DFT results

| Formula | Space group | System | Theory | Remark | Result |
|---|---|---|---|---|---|
| boron nitride (BN) | No. 216 | (Si_B–O_N) defect complex, charge +1, spin 1/2, about Cs symmetry, nucleus: N with 4 B at 1.51 to 1.57 Å, 1.51 Å from the atom with the most spin, mean of 2 alike | HSE06 | this charge is never the stable one | a_iso(¹⁴N) 5.88 MHz; ¹⁴N dipolar HFCC A_dip (A∥ = A_iso + 2A_dip) 1.76 MHz; C_Q(¹⁴N) 0.29 MHz; asymmetry parameter η 0.24; spin density integrated over the atom's Voronoi cell 0.034 electrons; s contribution to the site's PAW-sphere spin magnetisation 0.002 electrons |
| gallium nitride (GaN) | - | point defect Wᵢ, charge +2, spin 1, about Cs symmetry, nucleus: N with 4 Ga at 1.99 to 2.00 Å and 1 W at 2.54 Å, 2.54 Å from the atom with the most spin | DD-PBE0 on HSE06 geometries | - | a_iso(¹⁴N) 14.3 MHz; ¹⁴N dipolar HFCC A_dip (A∥ = A_iso + 2A_dip) 0.98 MHz; C_Q(¹⁴N) 0.30 MHz; spin density integrated over the atom's Voronoi cell 0.071 electrons |
| beta-silicon nitride | - | point defect Tc_Si, charge +2, spin 1/2, about Cs symmetry, nucleus: N with 2 Si at 1.78 to 1.81 Å and 1 Tc at 1.82 Å, 1.82 Å from the atom with the most spin, mean of 2 alike | HSE06 | - | a_iso(¹⁴N) -3.97 MHz; ¹⁴N dipolar HFCC A_dip (A∥ = A_iso + 2A_dip) 1.98 MHz; C_Q(¹⁴N) 0.85 MHz; asymmetry parameter η 0.40; spin density integrated over the atom's Voronoi cell 0.005 electrons; s contribution to the site's PAW-sphere spin magnetisation -0.002 electrons |
| aluminum nitride (AlN) | - | (Nᵢ–Ga_Al) defect complex, charge +1, spin 1, about Cs symmetry, nucleus: N with 3 Al at 1.87 to 1.91 Å and 1 Ga at 1.89 Å, 2.85 Å from the atom with the most spin, mean of 2 alike | r²SCAN on HSE06 geometries | in a test radical the isotropic part was over 25% off the all-electron value | a_iso(¹⁴N) 3.45 MHz; ¹⁴N dipolar HFCC A_dip (A∥ = A_iso + 2A_dip) 1.03 MHz |